With r2SCAN, we obtain for Ca₆Si₂O in Fm-3m, cubic (remark: doubtful) a mh* (harmonic average over directions) of 0.585 m_0.

With r2SCAN-L, we obtain for HgAsP in R3m a formation energy of 0.03 eV per atom.